First-principles data

[r2SCAN] InAl2P2As in I-4m2: lowest zone-center optical phonon frequency (negative if imaginary) = 83.81 cm-1, Tr(κL)/3 at 300 K = 31.46 W/m-K, lattice thermal conductivity perpendicular to the c axis at 300 K = 36.64 W/m-K, direction-averaged lattice contribution to the thermal conductivity at 300 K with every element isotopically pure = 31.55 W/m-K
[PBEsol] Mo3Ir in Pm-3n, +1% uniaxial strain along [111]: DOS within ~0.2 eV of EF = 1.113 states/eV per atom, elastic strain energy = 1.255 meV/atom, σ (uniaxial, tension positive) = 2.576 GPa
[PBEsol] BeHgMg2Te4 in R3m (remark: doubtful): ε∞ (isotropic average) = 7.768, n_avg (long-wavelength limit, mean over directions) = 2.787
[rVV10] WSTe in R3m, +1% biaxial strain in the (0001) plane (remark: without LO-TO splitting): highest phonon wavenumber at q = 0 (without LO–TO splitting) = 374 cm-1